DFT results

Within ωB97M-V//ωB97X-D3(BJ), the gas-phase proton-transfer reaction Ti(OH)2Cl2 + H2O → Ti(OH)3Cl + HCl (remark: this method missed its lab check on activation energies) is found to have an activation enthalpy at 298 K relative to the separated reactants on the singlet surface of 25.2 kJ mol⁻¹. Within one-shot HSE06 on r2SCAN+rVV10 orbitals and geometries, an isolated ZnO(10-10) slab of 6 cation planes built from the P6_3mc wurtzite phase (p(2×1), clean surfaces, 1 Be on Zn sites per 34 Å², dopants in the central layers) (remark: not checked against measurements) is found to have a solution energy (taking up wurtzite BeO and giving off wurtzite ZnO) of 0.535 eV per Be.